Simulation summary

1. rhombohedral Na₂Li₂SrP₂ (R-3m): GGA-PBEsol formation energy -0.7 eV/atom
2. monoclinic ZrTaPtGe₂ (Cm): r2SCAN+SOC (remark: doubtful: it includes the strain energy of another functional's geometry) formation energy -0.6 eV/atom
3. half-Heusler TiRhSb (F-43m): BEEF-vdW formation energy -0.8 eV/atom
4. cubic Cs₂KMoCl₆ (Fm-3m): r²SCAN formation energy -1.9 eV/atom
5. orthorhombic Cd₄ZnSe₂Te₃ (Imm2): HSE06 formation energy -0.7 eV/atom
6. orthorhombic SrZrN₂ (Imma): LDA (remark: doubtful: it includes the strain energy of another functional's geometry) formation energy -1.7 eV/atom
7. cubic CsRbSnBr₆ (F-43m): r2SCAN+SOC (remark: doubtful: it includes the strain energy of another functional's geometry) formation energy -1.5 eV/atom
8. rhombohedral In₅NP₂Sb₂ (R3m): r2SCAN+SOC (remark: doubtful: it includes the strain energy of another functional's geometry) formation energy -0.1 eV/atom